Task: estimate the r²SCAN result for TlLa2NpO8 (P2/m).
Answer: hole mass (at 11° from [10−1]) 1.5 m_e, hole mass (at 23° from the normal to the bc plane) 2.2 m_e and hole mass (along b) 2.8 m_e

Q: What does r2SCAN+U give for Mg14FeVO16 (Pmmm)?
A: The hole mass (along b) is 33 m_e and the hole mass (along a) is 41 m_e.

Q: What does r²SCAN give for La3CuSiS7 (P63)?
A: The hole mass (in the ab plane) is 2.8 m_e and the hole mass (along c) is 9.5 m_e.

Q: What does r²SCAN give for Cs5BiMo4O16 (C2/c)?
A: The hole mass (at 2° from a) is 2.5 m_e and the hole mass (at 2° from the normal to the ab plane) is 7.6 m_e.